oxygen interstitial in a-InGaZnO4, at a site where it rests at charge 0 as a peroxide ion, with O bonded to Ga at 2.00 Å, Zn at 2.28 Å, and O bonded to Ga at 1.93 Å, Zn at 2.14 Å, In at 2.43 Å, Fermi level at the conduction band minimum, against ½O2 by DD-PBE0 (remark: a learned potential made the glass; not checked against measurements, and a related check on crystals missed; one site in one model) => E_f (q = -2) -2.05 eV